{"compound": "In2SSe2", "space_group": "C2/m", "method": "rVV10", "formation enthalpy [eV atom⁻¹]": -0.5}